With r²SCAN, we obtain for Ni₂Po₂Cl in R3̄m, rhombohedral a formation energy from the elements of -0.25 eV per atom.
Calculations on Rb₂TiF₆ in P3̄m1, trigonal with HSE yield a computed lowest direct bandgap of 7.22 eV.
Calculations on Mg₃Ag₁₂Hg₃Ga₂ in R32, rhombohedral with r²SCAN yield a mean atomic volume of 18.2 Å³ per atom.
Calculations on CuSi₂P₃ in Cc, monoclinic with r²SCAN yield a conduction-band effective mass of 0.37 mₑ.
Calculations on CsLiWO4 in P213 (no spin) with r²SCAN yield a mean atomic volume of 21.0 Å³ per atom.
Calculations on NaSCN in R3m, rhombohedral with r²SCAN yield a total magnetic moment per atom of 0.00 μB/atom.
Calculations on Ba₂CdI₃Br₃ in P31m, trigonal (gap: HSE06, wavelength: 589, thickness: 500) with r²SCAN+rVV10 with independent particles and HSE06's gap yield a high-frequency dielectric constant ε_∞ in the independent-particle approximation of 4.35.
Calculations on KHfS₂ in R3̄m, rhombohedral (wavelength: 633, thickness: 10) with GGA-PBE yield a smallest eigenvalue of the plasma frequency tensor of 1.16 eV, a spectral width of the transparent region above the lowest plasmon frequency of 0.78 eV, an optical reflectance for 633 nm light of 10 %, a negative of the ratio of the real to the imaginary part of the permittivity at 633 nm of 0.00, a CIELAB lightness of 47 and an a* (+ red, − green) of 2.